compound  space group  system  functional  remark  result
MoV<sub>2</sub>Si<sub>2</sub>  P4/mbm  -  r2SCAN meta-GGA  -  D(E) averaged from about 0.2 eV below to about 0.2 eV above E<sub>F</sub> 0.734 states/eV per atom
Zn<sub>3</sub>Mg<sub>2</sub>S<sub>3</sub>Te<sub>2</sub>  R3m  [1-100] axis strained uniaxially by +2%  HSE06 hybrid DFT  without LO-TO splitting  maximum zone-center phonon frequency (no LO-TO splitting) 364 cm⁻¹